First-principles data

| crystal | space group | system | theory | remark | result |
|---|---|---|---|---|---|
| Zr₃N₄ | R-3m, No. 166 | (11-20) surface plane, film 6.8 angstroms in thickness | HISS | doubtful: it includes the strain energy of another functional's geometry | surface energy 2.21 J/m² |
| Bi₂Sb₄SeTe₈ | - | two-dimensional (2D) nanosheet | HSE06 | doubtful | electron affinity 4.27 eV |
| TaPd | P4/nmm, No. 129 | (100) surface plane, film 8.2 angstroms in thickness | r2SCAN+SOC | - | surface energy 2.71 J/m² |
| Ca₁₀H₁₀BrCl₁₉ | P1, No. 1 | - | HSE06 | - | calculated widest gap near the Fermi level 7.120 eV; calculated gap between filled and empty levels 7.120 eV |
| MgAl2Se2S2 | C2 | - | r²SCAN | - | bulk modulus 45 GPa |
| LuPt₂Si₂ | P4/nmm, No. 129 | Y substitutional on Lu, on 1 of 8 sublattice sites | r²SCAN | - | lattice constant a 4.113 Å; lattice constant c 9.932 Å; mean distance from the doped site to its 16 nearest neighbours 3.190 Å; change in volume per atom 0.314 % |
| Ag₂Zn₂TeO₆ | C2/m, No. 12 | (010) surface plane, film 9.2 angstroms in thickness | LDA | doubtful: it includes the strain energy of another functional's geometry | surface energy 0.79 J/m² |
| Na₂Li₂NpO₅ | Cm, No. 8 | Pt substitutional on Na (site 1 of 2), on 1 of 8 sublattice sites | LDA+U | doubtful: the cells may be in different spin or electronic states, so their differences needn't come from the stated change | largest spin moment on one atom 1.397 μB |